Computed values

amorphous Si3N4 with 4.3 NH2 and 4.3 NH per nm², reaction N-H* + HfCpCl3 → N-Hf(C5H5)Cl2* + HCl (HfCpCl3 = trichloro(cyclopentadienyl)hafnium) at a full inhibitor layer of acetylacetone (enol) (bound by Hacac + NH2* → C5H7O2* + NH3; 3.4 per nm²), less one molecule per cell,, 1.16 nm² cell, gas at 10 Pa by transition-state theory on ωB97M-V//r2SCAN+rVV10 (remark: not checked against measurements; from a constrained structure, not a true saddle; its edge-sharing tetrahedra may be unusually reactive; one patch of a glass that a learned potential made; the slab has a lower form; with estimated vibrations) → activation energy of the reaction from the adsorbed state, from the local Arrhenius slope at 250 °C 2.13 eV, log10[k(250 °C)/s⁻¹] for the adsorbed precursor state reacting -7.4, log10 of the reactive sticking coefficient at 250 °C -18.1
OH-terminated amorphous InGaZnO4 (6.9 OH nm⁻²), reaction Ru(tmm)(CO)3 → Ru(tmm)(CO)2* + CO (Ru(tmm)(CO)3 = tricarbonyl(trimethylenemethane)ruthenium), 1.16 nm² periodic slab, gas held at 10 Pa by transition-state theory on optB88-vdW//r2SCAN+rVV10 (remark: r2SCAN+rVV10 missed its lab check on sticking probabilities; one patch of a glass that a learned potential made; the slab has a lower form; with estimated vibrations) → activation energy of the reaction from the adsorbed state, from the local Arrhenius slope at 250 °C 1.50 eV, log10[k(250 °C)/s⁻¹] for the adsorbed precursor state reacting -1.7, base-10 logarithm of the reverse rate coefficient in s⁻¹ at 250 °C 9.1, log10 of the reactive sticking coefficient at 250 °C -10.8
bare Ru(0001), reaction [C4H8S]H* + RuO4 → [C4H8S]ORuO2(OH)* at a full inhibitor layer of butanethiol (bound by BuSH → C4H9S* + ½ H2; 5.7 per nm²), 1.57 nm² cell, gas at 10 Pa by transition-state theory on optB88-vdW//r2SCAN+rVV10 (remark: not checked against measurements; each molecule is taken to wait as the bound ion; the adsorbed precursor is ionized, so this holds only at about one per cell; with estimated vibrations) → activation energy of the reaction from the adsorbed state, from the local Arrhenius slope at 250 °C 1.28 eV, log10[k(250 °C)/s⁻¹] for the adsorbed precursor state reacting -0.9
bare Cu(111), reaction [C2H3O2]* + HfCp2Cl2 → Cl* + [C2H3O2]Hf(C5H5)2Cl* (HfCp2Cl2 = dichlorobis(cyclopentadienyl)hafnium) at a full inhibitor layer of acetic acid (bound by AcOH → C2H3O2* + ½ H2; 6.7 per nm²), less one molecule per cell,, 1.48 nm² cell, gas at 10 Pa by transition-state theory on optB88-vdW//r2SCAN+rVV10 (remark: not checked against measurements; with estimated vibrations) → activation energy of the reaction from the adsorbed state, from the local Arrhenius slope at 250 °C 1.14 eV, log10[k(250 °C)/s⁻¹] for the adsorbed precursor state reacting 1.6, base-10 logarithm of the reverse rate coefficient in s⁻¹ at 250 °C -2.9, log10 of the reactive sticking coefficient at 250 °C -9.7
amorphous Al2O3 with 7.2 OH per nm², reaction [C2H5O]* + MoCl5 → Cl* + [C2H5O]MoCl4 at a full inhibitor layer of ethanol (bound by EtOH + OH* → C2H5O* + H2O; 5.4 per nm²), 1.11 nm² cell, gas at 10 Pa by transition-state theory on HSE06-D3(BJ)//r2SCAN+rVV10 (remark: not checked against measurements; from a constrained structure, not a true saddle; one patch of a glass that a learned potential made; the slab has a lower form; with estimated vibrations) → activation energy of the reaction from the adsorbed state, from the local Arrhenius slope at 400 °C 0.39 eV, log10[k(400 °C)/s⁻¹] for the adsorbed precursor state reacting 10.3, log10 of the reactive sticking coefficient at 400 °C -2.5
bare W(110), reaction [C6H13S]* + Mo(CO)6 → [C6H13S]Mo(CO)5* + CO at a full inhibitor layer of hexanethiol (bound by HexSH → C6H13S* + ½ H2; 6.1 per nm²), 1.48 nm² cell, gas at 10 Pa by transition-state theory on rev-vdW-DF2//r2SCAN+rVV10 (remark: not checked against measurements; a higher saddle may lie on the way; from a constrained structure, not a true saddle; the top may be a constrained point on the way into the layer; with estimated vibrations) → activation energy of the reaction from the adsorbed state, from the local Arrhenius slope at 250 °C 2.73 eV, log10[k(250 °C)/s⁻¹] for the adsorbed precursor state reacting -16.4, base-10 logarithm of the reverse rate coefficient in s⁻¹ at 250 °C 7.9, log10 of the reactive sticking coefficient at 250 °C -32.0
bare Mo(110), reaction Mo(C6H6)2 → C12H11Mo* + H* (by C-H scission) at a full inhibitor layer of (dimethylamino)trimethylsilane (bound by SiMe3(NMe2) → SiC5H14N* + ½ H2; 2.0 per nm²), 1.54 nm² cell, gas at 10 Pa by transition-state theory on r2SCAN+rVV10 (remark: not checked against measurements; an unconfirmed saddle; the inhibitors move aside, over an unknown barrier; with estimated vibrations) → activation energy of the reaction from the adsorbed state, from the local Arrhenius slope at 250 °C 0.70 eV, log10 of the pre-exponential factor for the reaction from the adsorbed state in s⁻¹ at 250 °C 11.8, log10[k(250 °C)/s⁻¹] for the adsorbed precursor state reacting 5.0, base-10 logarithm of the reverse rate coefficient in s⁻¹ at 250 °C 1.6
OH-terminated amorphous SiO2 (4.1 OH nm⁻²), reaction [C2F3O2]* + Mo(CO)6 → [C2F3O2]Mo(CO)5* + CO at a full inhibitor layer of CF3COOH (bound by CF3COOH + OH* → C2O2F3* + H2O; 3.4 per nm²), 1.45 nm² periodic slab, gas held at 10 Pa by transition-state theory on HSE06-D3(BJ)//r2SCAN+rVV10 (remark: not checked against measurements; an unconfirmed saddle; one patch of a glass that a learned potential made; the slab has a lower form; with estimated vibrations) → activation energy of the reaction from the adsorbed state, from the local Arrhenius slope at 250 °C 1.46 eV, log10[k(250 °C)/s⁻¹] for the adsorbed precursor state reacting -1.3, base-10 logarithm of the reverse rate coefficient in s⁻¹ at 250 °C 8.5, log10 of the reactive sticking coefficient at 250 °C -13.8